DFT results

When Ni (P6/mmm, #191) is calculated with DFT (PBE) (remark: doubtful: it includes the strain energy of another functional's geometry), the ΔE vs. FCC is 128.1 meV atom⁻¹.